Computed values

Within r2SCANh, Be2VN3 (Cmc21) is found to have a computed electronic band gap of 2.77 eV. The (12-32) surface of LaFe3IrSb12 (R-3) (no spin) was studied in DFT (r2SCAN), where its γ_surf equals 1.13 J m-2.